At the PBE0-D3(BJ) level, the gas-phase reaction WCl2(NH2)4 → WCl2(NH2)3 + NH2 shows a W-N bond length to the leaving ligand in the reactant of 1.976 angstrom, an overall Wiberg-Mayer bond order between the leaving ligand and the rest of the complex of 0.98, a relaxed force constant of the dissociating bond of 311 N/m, a total Bader charge of the departing ligand in the reactant complex of -0.42 e and a D_e (frozen fragment geometries) of 365 kJ/mol. According to PBE0-D3(BJ), the gas-phase reaction WCl4(NMe2)2 → WCl4(NMe2) + NMe2 has a W-N bond length to the leaving ligand in the reactant of 1.970 angstrom, an overall Wiberg-Mayer bond order between the leaving ligand and the rest of the complex of 1.12, a relaxed force constant of the dissociating bond of 375 N/m, a total Bader charge of the departing ligand in the reactant complex of -0.20 e and a D_e (frozen fragment geometries) of 282 kJ/mol.